## CSi (R$\bar{3}$m), gallium atom occupying a silicon lattice site (Ga$_{\mathrm{Si}}$), 1 out of 14
PBE results
substitution energy: 1.37 eV

## As$_{3}$In$_{6}$PSb$_{2}$ (P3m1), cadmium atom occupying an indium lattice site (Cd$_{\mathrm{In}}$) (site 1 of 6), 1 out of 18
r2SCAN results
remark: doubtful: it includes the strain energy of another functional's geometry
substitution energy: 0.66 eV

## Al$_{2}$AsIn$_{2}$Sb$_{3}$ (Pm), tellurium atom occupying an arsenic lattice site (Te$_{\mathrm{As}}$) (site 1 of 2), 1 out of 4
r2SCAN+D3(BJ) results
remark: doubtful
substitution energy: 0.75 eV

## copper tin oxide CuSn$_{3}$O$_{4}$ (P4mm), lithium atom occupying a copper lattice site (Li$_{\mathrm{Cu}}$), 1 out of 4
PET-OMat-S (machine-learned potential) results
remark: doubtful: it includes the strain energy of another functional's geometry
substitution energy: -2.53 eV

## SrTiO3 (P4/mbm), Cl substituting for O (site 2 of 2), 1 in 18
PBEsol results
substitution energy: 3.53 eV

## In2Ga2S3Se (P3m1), Br substituting for S (site 3 of 3), 1 in 12
SevenNet-0+D3(BJ) (machine-learned potential) results
substitution energy: -0.15 eV

## SnSi3O8 (Pmmm), Sb substituting for Si (site 1 of 3), 1 in 9
PBE+D3(BJ) results
remark: doubtful: it includes the strain energy of another functional's geometry
substitution energy: 6.38 eV

## Ag, zinc on a lattice site (Zn$_{\mathrm{Ag}}$), 1 out of 27
PBE results
substitution energy: -0.27 eV

## InGa3Te2Se2 (P3m1), Sn substituting for Ga (next to 1 Ga and 3 Se), 1 in 12
PBE+D3(BJ) results
remark: doubtful
substitution energy: 0.93 eV

## Pb6SSe3Te2 (P3m1), In substituting for Pb (site 6 of 6), 1 in 18
r2SCAN+rVV10 results
substitution energy: 0.62 eV

## GeLi$_{2}$O$_{3}$ (Cmc2$_{1}$), aluminum atom occupying a germanium lattice site (Al$_{\mathrm{Ge}}$), 1 out of 6
r2SCAN+rVV10 results
substitution energy: -0.89 eV

## ordered ZnSe$_{0.5}$Te$_{0.5}$ (P2), phosphorus atom occupying a selenium lattice site (P$_{\mathrm{Se}}$) (site 1 of 2), 1 out of 6
r2SCAN+D3(BJ) results
substitution energy: 1.64 eV